Simulation summary

[r2SCAN+rVV10 with HSE06 band edges] Im-3m V(110) on C2/m Gd3BiO3(20-1) (remark: this method failed a lab check: a barrier's change between two metals on one substrate; 4f levels left out): electron barrier = 0.919 eV, hole barrier = -0.298 eV
[r2SCAN+rVV10 with HSE06 band edges] Ru4Si3(001)/AlGaN2(110) [wurtzite (10-10)] contact, coincidence cell 2 (remark: this method failed a lab check: a barrier's change between two metals on one substrate): electron barrier = 1.71 eV, hole barrier = 2.68 eV
[r2SCAN+rVV10 with HSE06 band edges] P6422 TaSi2(10-10) on P42/mnm ZnF2(110) (remark: this method failed a lab check: a barrier's change between two metals on one substrate): electron barrier = 0.888 eV, hole barrier = 5.27 eV
[r2SCAN+rVV10 with HSE06 band edges] TiN(100)/BaZnF4(110) contact, coincidence cell 2 (remark: this method failed a lab check: a barrier's change between two metals on one substrate): electron barrier = 1.37 eV, hole barrier = 5.80 eV
[r2SCAN+rVV10 with HSE06 band edges] La-terminated La2SiO5(010) (X1 oxyorthosilicate type)/Pt(001) interface: electron barrier = 3.43 eV
[r2SCAN+rVV10 with HSE06 band edges] Pt(111)/B6O(0001) contact (remark: this method failed a lab check: a barrier's change between two metals on one substrate): electron barrier = 0.814 eV, hole barrier = 1.99 eV
[r2SCAN+rVV10 with HSE06 band edges] TiSe2(0001)/ZnTe(110) contact (remark: this method failed a lab check: a barrier's change between two metals on one substrate): electron barrier = 1.92 eV, hole barrier = 0.118 eV
[r2SCAN with HSE06 band edges] BAs(001) with a Hf overlayer (remark: this method failed a lab check: a barrier's change between two contacts on one III–V crystal; this method failed a lab check: a barrier's change between two nitrides or other such compounds on Si or Ge): electron barrier = 1.28 eV, hole barrier = 0.481 eV